Calculated properties

clean W(110), reaction [C8H18O3P]H* + HfCl4 → [C8H18O3P]HfCl3* + HCl at a full inhibitor layer of octylphosphonic acid (bound by OctPO3H2 → PC8H18O3* + ½ H2; 5.4 per nm²), surface cell area 1.48 nm² by rev-vdW-DF2//r2SCAN+rVV10 (remark: not checked against measurements; from a constrained structure, not a true saddle) → transition-state energy (relative to the separated reactants) 4.18 eV, activation barrier (from the adsorbed state) 4.62 eV
bare (100) face of TiN, reaction AlHMe2 → C2H6Al* + H* (by C-H scission, on the surface's metal atoms; AlHMe2 = hydridodimethylaluminium) at a full inhibitor layer of butanethiol (bound by BuSH → C4H9S* + ½ H2; 5.6 per nm²), less one molecule per cell,, 10 Pa gas pressure, 1.78 nm² cell by transition-state theory on optB88-vdW//r2SCAN+rVV10 (remark: not checked against measurements; from a constrained structure, not a true saddle; the inhibitors move aside, over an unknown barrier; the reference layer relaxed to a lower form; with estimated vibrations) → Arrhenius activation energy of the reaction from the adsorbed state (250 °C) 1.31 eV, log10 of the rate constant of the reaction from the adsorbed state in s⁻¹ (250 °C) 0.6, log10 of the reaction probability per collision (250 °C) -8.5